At the LDA level, TiMoAl (space group P63/mmc, No. 194) shows an E_form of -0.28 eV atom⁻¹. According to r2SCAN, InGaAl2N3As (space group Cm, No. 8) (remark: doubtful) has an orientationally averaged electronic relative permittivity εr,∞ of 7.244 and a static refractive index n(0) averaged over directions of 2.691.